First-principles data

formula	symmetry	case	theory	result
Hf2PbN (hafnium lead nitride)	P6_3/mmc	-	r²SCAN	mean density of states in a window of roughly ±0.2 eV centred on EF 0.400 states/eV per atom
Pt2Mo-type MoNi2	Immm	-	WC	mean density of states in a window of roughly ±0.2 eV centred on EF 0.708 states/eV per atom; average band velocity magnitude at EF 3.845 10⁵ m/s
BaV2P2 (barium vanadium phosphide)	I4/mmm	-	r²SCAN	mean density of states in a window of roughly ±0.2 eV centred on EF 0.621 states/eV per atom; ħω_p (directional average) 3.179 eV; basal-plane Drude plasma energy ħω_p 3.621 eV; unscreened plasma frequency along c 2.022 eV; directionally averaged resistivity–mean free path product 17.71 10⁻¹⁶ Ω m²; basal-plane ρλ 14.18 10⁻¹⁶ Ω m²
Al2Bi2InP	P3m1	fixed InAl2PSb2 cell	r²SCAN	mean density of states in a window of roughly ±0.2 eV centred on EF 0.078 states/eV per atom